{"compound": "Zn2Sr", "space_group": "P6/mmm, hexagonal", "system": "substitutional Ag impurity at the Zn site (AgZn), site fraction 1/24", "method": "PBEsol", "substitution energy [eV]": -0.11}
{"compound": "CuAgSr6", "space_group": "P-31c, trigonal", "system": "substitutional Cd impurity at the Ag site (CdAg), site fraction 1/4", "method": "HSE06", "substitution energy [eV]": 0.22}
{"compound": "Ge2Si5C", "space_group": "Amm2, orthorhombic", "system": "substitutional B impurity at the C site (BC), site fraction 1/4", "method": "HSE06", "substitution energy [eV]": -1.30}
{"compound": "Al2ZnO4 spinel", "space_group": "Fd-3m, cubic", "system": "substitutional Sc impurity at the Zn site (ScZn), site fraction 1/8", "method": "AM05", "remark": "doubtful: it includes the strain energy of another functional's geometry", "substitution energy [eV]": -1.20}
{"compound": "MnPt", "space_group": "P4/mmm, tetragonal", "system": "substitutional Ag impurity at the Mn site (AgMn), site fraction 1/16", "method": "PBEsol", "substitution energy [eV]": 1.00}
{"compound": "Ga8Te3S5", "space_group": "P1, triclinic", "system": "substitutional P impurity at the S site (PS) (site 4 of 5), site fraction 1/10", "method": "PET-OMat-S+D3(BJ) (machine-learned potential)", "substitution energy [eV]": 1.29}
{"compound": "In2CdO4", "space_group": "I41/amd, tetragonal", "system": "substitutional Y impurity at the Cd site (YCd), site fraction 1/4", "method": "PET-OMat-S (machine-learned potential)", "substitution energy [eV]": -4.92}
{"compound": "V2CrS4", "space_group": "P-1, triclinic", "system": "substitutional Co impurity at the vanadium site (Co_V), site fraction 1/8", "method": "PBEsol", "substitution energy [eV]": 1.86}
{"compound": "TiAu3NaTe4", "space_group": "P-43m, cubic", "system": "substitutional Se impurity at the Te site (SeTe), site fraction 1/16", "method": "r2SCAN+D3(BJ)-ATM", "substitution energy [eV]": -0.39}
{"compound": "Al13Mn4Si4", "space_group": "I-4m2, tetragonal", "system": "substitutional Fe impurity at the Mn site (FeMn), site fraction 1/8", "method": "PBEsol", "substitution energy [eV]": 0.03}
{"compound": "Ga4InN5", "space_group": "Cm, monoclinic", "system": "substitutional Al impurity at the Ga site (AlGa) (site 3 of 4), site fraction 1/12", "method": "r2SCAN", "substitution energy [eV]": -1.91}
{"compound": "δ-Cr", "system": "Nb substitutional (NbCr) (14-fold site), site fraction 1/32", "method": "r2SCAN+SOC", "remark": "doubtful: it includes the strain energy of another functional's geometry", "substitution energy [eV]": 0.78}